DFT results

the titanium tungsten chromium nitride TiW₂CrN₄ (space group No. 156) (P3m1 ordering, 14% unlike pairs) was studied in PET-OMat-S (machine-learned potential), where its highest zone-centre vibration of the computed cell equals 609.6 cm⁻¹ and its energy relative to the P3m1 order with 9% unlike pairs equals -27.64 meV/atom.
Within r2SCAN meta-GGA, the lanthanum iron germanide La₃Fe₂Ge₂ (space group No. 71) is found to have a volume of 23 Å³/atom.
the Cr-Co compound CrCo₃ (space group No. 221) was studied in DFT (PBEsol), where its volume equals 10 Å³/atom.
C1 Ge1 Si1 (space group No. 46) (at 3 GPa) was studied in DFT-LDA, where its density of states within about 0.2 eV of the Fermi level equals 0.385 states/eV per atom.
Within DFT (PBEsol), the potassium praseodymium sulfide KPrS₂ (space group No. 166) ((0001)-plane biaxial strain: -0.8%) (remark: doubtful: the cell may not be fully relaxed) is found to have a mean distance to the nearest neighbour of 2.899 Å, a shortest distance from S to its first shell of neighbours of 2.804 Å and a longest distance from S to its first shell of neighbours of 2.804 Å.
Within DFT-LDA, the tantalum cobalt selenide TaCoSe₅ (space group No. 63) (lattice fixed to that of TaCoTe₅) is found to have a spin polarisation near the Fermi level of -56.78 % and a largest spin moment on one atom of 1.232 μB.
the strontium magnesium zinc fluoride SrMgZnF₆ (space group No. 149) ((0001)-plane biaxial strain: +1%) was studied in r2SCAN meta-GGA, where its energy relative to the unstrained cell equals 0.776 meV/atom and its mean in-plane stress, positive in tension equals 1.101 GPa.
Within r2SCAN+rVV10, triclinic Ag₂Mo₂O₇ ((100)-plane biaxial strain: -1%) is found to have an energy relative to the unstrained cell of 0.759 meV/atom and a mean in-plane stress, positive in tension of -0.902 GPa.